Y8Si5C in I-4, tetragonal; r2SCAN+D3(BJ); E_form: -0.7 eV per atom